DFT (r2SCAN) predicts that diffusion of the pair of substitutional B and a vacancy on Si sites along the (103)[010] symmetric tilt grain boundary in C11b WSi2 (remark: not checked against measurements) has a segregation energy from the same defect in bulk WSi2 (negative if bound) of -2.03 eV.